Computed values

We ran PBEsol ΔSCF on HSE06 geometries on an O atom (bonded to 3 Hf at 2.05 to 2.10 Å; 1.5 Å into the amorphous HfO2 from the interface) in a stack of La₂O₃ on HfO₂ (both amorphous) (remark: atoms' shifts narrowly missed their lab check; one small model of the interface; includes this model's interface dipole) and found that its core-level O 1s binding-energy shift (relative to the mean line inside the amorphous La2O3) is 1.13 eV, its initial-state part of the O 1s shift (relative to the mean line inside the amorphous La2O3) is 0.74 eV and its final-state (screening) part of the O 1s shift (relative to the mean line inside the amorphous La2O3) is 0.39 eV.
We ran LAK ΔSCF on r2SCAN geometries on an O atom (neighbours Ga at 1.85 Å (which has 4 O), In at 2.09 Å (5 O), In at 2.23 Å (5 O); 2.83 Å from the defect) at an O vacancy (charge +2; the missing O was bonded to 3 In and 1 Ga; nearest metals In at 2.2 Å, Ga at 2.2 Å, In at 2.4 Å, In at 2.9 Å and Zn at 3.5 Å) in InGaZnO₄ in the amorphous state (remark: not checked against measurements; a learned potential made the glass; without the cell's charged background, about 0.2 eV higher per unit of positive charge) and found that its core-level O 1s binding-energy shift (relative to its element's mean in the defect-free film) is 0.39 eV.
When missing oxygen atom in amorphous In-Ga-Zn oxide with In, Ga and Zn in the atomic ratio 4:1:1 (averaged over all O with 2 In and 1 Zn nearest neighbours) is calculated with r2SCAN meta-GGA (remark: a learned potential made the glass; not checked against measurements), the energy relative to the average O site (charge +2) is -0.40 eV.
When H on O's site in B-Nb2O5 (C2/c) (on the 8f site with 2 Nb neighbours at a mean 1.94 Å) is calculated with DD-RSH-CAM (remark: this method missed its lab check on levels), the zero phonon line (hole capture at charge 0) is 4.15 eV, the relaxation energy (hole capture at charge 0) is 1.01 eV, the mean phonon energy (hole capture at charge 0) is 95 meV, the lower bound on the Huang Rhys factor (hole capture at charge 0) is 10.6, the classical barrier to nonradiative capture (hole capture at charge 0) is 2.42 eV and the emission peak if radiative (hole capture at charge 0) is 3.14 eV.
We ran scalar-relativistic Hartree-Fock on an isolated neutral Si–Tl atom pair (head-on approach along the lowest potential curve found, at the stated c.m. energy) (remark: not checked against measurements; lacks spin-orbit coupling, which matters here) and found that its distance of closest approach (at 1 eV) is 2.059 Å, its distance of closest approach (at 3 eV) is 1.914 Å, its distance of closest approach (at 10 eV) is 1.652 Å, its distance of closest approach (at 30 eV) is 1.369 Å and its distance of closest approach (at 100 eV) is 1.074 Å.
We ran RPBE ΔSCF on r2SCAN+rVV10 geometries on a C atom (in CH3; bonded to 3 H, and to 3 Ru of the surface; one of 2 alike) of reacted InMe3 (split into CH3In (on Ru) and 2 × CH3 (on Ru)) on bare Ru(0001) (coverage 0.99 per nm²) (remark: not checked against measurements; other products may be lower) and found that its core-level C 1s binding-energy shift (relative to C bonded to 3 H and In in gaseous InMe3, after adding the adsorbate-free surface's work function) is -0.23 eV.
We ran r2SCAN+rVV10 on HfO₂:Mg (Pca2₁, 3.12% cation-site substitution, 1.56% of O sites vacant for charge balance) ((001) thin film, in-plane biaxial strain -2%, one Hf₃₁MgO₆₃ quasirandom supercell, homogeneous ferroelectric switching with the path passing through the tetragonal polymorph) (remark: not checked against measurements) and found that its switching barrier is 70.8 meV per formula unit, its energy of the reversed state relative to the start, with the dopants left in place is 11.8 meV per formula unit and its spontaneous polarization (half the charge switched along c) is 56.0 μC/cm².
We ran harmonic transition-state theory on RPBE//rev-vdW-DF2 on scission of TiHBr₃* into TiBr₃* and H* on γ-TiAl(110) terminated by Al (remark: may include the slab's own magnetism) and found that its log10 of the forward rate constant in s⁻¹ (200 °C) is 9.1, its log10 of the forward rate constant in s⁻¹ (300 °C) is 9.8, its log10 of the forward rate constant in s⁻¹ (400 °C) is 10.3 and its log10 of the backward rate constant in s⁻¹ (300 °C, per site at unit coverages) is 8.7.
We ran unimolecular rate theory on ωB97M(2)//PBE0-D3(BJ) on gaseous SiH3F (10 Pa mixed with 100 Pa of N₂) (remark: the same calculation in ωB97M-V missed its lab check on main-group rates) and found that its log10 of the total one-step unimolecular decomposition rate in s⁻¹ (100 °C) is -27.4, its log10 of the total one-step unimolecular decomposition rate in s⁻¹ (200 °C) is -18.9, its log10 of the total one-step unimolecular decomposition rate in s⁻¹ (300 °C) is -13.4, its log10 of the total one-step unimolecular decomposition rate in s⁻¹ (400 °C) is -9.6 and its temperature at which the total one-step unimolecular decomposition rate reaches 0.01 s⁻¹ is 780 °C.
When the reaction [C6H4N3]* + Mo(CO)6 → [C6H4N3]Mo(CO)5* + CO at a full inhibitor layer of benzotriazole (bound by benzotriazole + OH* → C6H4N3* + H2O; 2.1 per nm²), less one molecule per cell, on non-crystalline SiO₂ with 4.1 surface OH groups per square nanometer (in-plane cell area 1.45 nm²) is calculated with r2SCAN+rVV10 (remark: not checked against measurements; from a constrained structure, not a true saddle; one patch of a glass that a learned potential made; the reference layer relaxed to a lower form; the slab has a lower form), the transition-state energy (relative to the separated reactants) is 0.89 eV and the activation barrier (from the adsorbed state) is 1.47 eV.
We ran LAK with a full core hole on r2SCAN geometries on an O atom (of a hydroxyl; neighbours In at 2.17 Å (which has 5 O), In at 2.29 Å (6 O), In at 2.37 Å (6 O); H at 0.986 Å; 0.99 Å from the defect) at interstitial H (charge +1; as a hydroxyl; nearest metals In at 2.5 Å, Ga at 2.7 Å, In at 2.7 Å, In at 2.8 Å and In at 3.1 Å) in amorphous In-Ga-Zn-O (In:Ga:Zn = 2:1:1) (remark: such values missed their lab check; a learned potential made the glass) and found that its shift of the onset of the O K-edge absorption (relative to the same atom without the defect) is 2.03 eV and its shift of the centroid of the O K-edge absorption (relative to the same atom without the defect) is 0.96 eV.
We ran r2SCAN-D4//PBE0-D3(BJ) on the gas-phase reaction Hf(CH2Ph)Cl3 → HfCl3 + CH2Ph (remark: not checked against measurements) and found that its bond dissociation enthalpy at 298 K is 261.0 kJ/mol.